First-principles data

## diamond-cubic Ge (Fd-3m), B on Ge's site next to P on Ge's site, at the measured lattice, charge 0, C3v symmetry, local vibrational mode: the highest of 4, 2-fold degenerate
RPBE results
harmonic mode frequency ω (64-site supercell, Brillouin zone sampled at one point): 539 cm-1

## interstitial Ga atom in densified a-SiO<sub>2</sub>, net charge +2, Fermi energy at midgap, cell average over ground-state sites
r²SCAN results
remark: not checked against measurements; the glass is a bond-switching model
solution energy relative to bulk Ga: 3.63 eV
E<sub>sol</sub> vs. isolated Ga atom: 0.79 eV

## the reaction CH2OH* → HCHO* + H* on N-terminated ε-TaN(10-11)
rev-vdW-DF2 results
remark: not checked against measurements
reaction energy relative to isolated adsorbed species, without coadsorbate interactions: -1.82 eV

## initially clean Si(111)-(2×2) adatom–rest-atom surface after adsorption of 7.8 Cl atoms per nm², removal of one surface atom as SiCl(g), surface unit cell of 1.53 nm²
rev-vdW-DF2//r2SCAN+rVV10 results
remark: not checked against measurements; a rebuilt layer, which a real surface needn't reach; an upper bound
ΔE<sub>rem</sub> (minimum over sites found, any ligands supplied by the surface): 4.10 eV